[r2SCAN+rVV10] NdTa₂O₆F (space group Imma, no. 74), (110) slab (remark: about 0.5 eV more on a face of like energy; 4f levels left out): electron affinity (semilocal DFT) = 3.91 eV, semi-local DFT ionization potential (IP) = 7.61 eV
[r2SCAN+rVV10] La₂Ga₄O₉ (space group Pbam, no. 55), (010) slab (remark: a learned potential puts a cut that couldn't be used 0.28 J/m² lower; the crystal distorts in a learned potential): electron affinity (semilocal DFT) = 0.83 eV, semi-local DFT ionization potential (IP) = 4.33 eV